Computed values

Formula; Space group; System; Method; Result; experimental value
ordered Ta0.5Nb0.5C; No. 166; at a pressure of 5 GPa; DFT (PBE); "crystal density 11.19 g/cm³; average nearest-neighbor distance 2.223 Å; minimum nearest-neighbour distance for Nb 2.235 Å"; -
InGa3Sb2P6; No. 115; -; DFT (PBEsol); "crystal density 4.360 g/cm³; average nearest-neighbor distance 2.439 Å; cell parameter a 3.946 Å; cell parameter along the c axis 18.43 Å; mean Sb-site bond distance (CN = 4) 2.704 Å"; -
ordered Ge0.5Sn0.5O2; No. 31; -; DFT-LDA; "crystal density 6.705 g/cm³; average nearest-neighbor distance 1.926 Å; cell parameter a 3.048 Å; unit-cell edge length b 9.152 Å; cell parameter along the c axis 4.534 Å; mean Sn-site bond distance (CN = 6) 2.033 Å"; -
cobalt(II) telluride; No. 194; -; DFT (PBE); "crystal density 8.717 g/cm³; average nearest-neighbor distance 2.630 Å; cell parameter a 3.933 Å; cell parameter along the c axis 5.307 Å; mean Co-site bond distance (CN = 6) 2.630 Å"; density = 8.77 g/cm³ (B8), a = 3.886, c = 5.36 Å (NiAs type)